DFT results

C (Fd-3m), Zr on C's site, charge -1, spin 1/2, about D2d symmetry, nucleus: C with 4 C at 1.53 to 1.55 Å, 4.38 Å from the atom with the most spin, mean of 8 alike by r²SCAN on HSE06 geometries (remark: in a test radical the isotropic part was over 25% off the all-electron value) -> isotropic ¹³C hyperfine coupling constant 8.83 MHz, ¹³C anisotropic hyperfine parameter b (A∥ = a + 2b) 0.30 MHz
3C-carborundum, Si-on-C antisite defect (Si_C), 3C polytype, charge +1, spin 1/2, about Cs symmetry, nucleus: C with 4 Si at 1.88 to 1.90 Å, 3.1 Å from the atom with the most spin, mean of 2 alike by r²SCAN on HSE06 geometries (remark: in a test radical the isotropic part was over 25% off the all-electron value) -> isotropic ¹³C hyperfine coupling constant 10.3 MHz, ¹³C anisotropic hyperfine parameter b (A∥ = a + 2b) 5.43 MHz